Calculated properties

When Cu2MnGeSe4 (space group I-42m) is calculated with r2SCAN, the volume per atom is 22.3 Å^3/atom.